With r2SCAN+D4, we obtain for Mg3ZnS4 (Cmmm, no. 65) (at 6 GPa) (remark: doubtful: it includes the strain energy of another functional's geometry) a relative enthalpy ΔH vs. the R-3m polymorph of 2.53 meV per atom.

Calculations on L12 TaCo3 (Pm-3m) (at 5 GPa) with EAM (force field) yield a relative enthalpy ΔH vs. the R-3m polymorph of 5.21 meV per atom.

With rSCAN, we obtain for HfTiSe4 (Cmmm, no. 65) (at 6 GPa) (remark: doubtful: it includes the strain energy of another functional's geometry) a relative enthalpy ΔH vs. the R-3m polymorph of -157.1 meV per atom.

Calculations on SnZnO2 (Cm, no. 8) (at 12 GPa) with PET-OMat-S (machine-learned potential) yield a relative enthalpy ΔH vs. the R-3m polymorph of -145.2 meV per atom.

Calculations on Sb2Te3 (Immm) (at 2 GPa) with PET-OMat-S (machine-learned potential) (remark: doubtful: it includes the strain energy of another functional's geometry) yield a relative enthalpy ΔH vs. the R-3m polymorph of 110.9 meV per atom.

With PET-OMAD-S (machine-learned potential), we obtain for cubic gallium antimonide (at 2 GPa) a relative enthalpy ΔH vs. the R-3m polymorph of -197.1 meV per atom.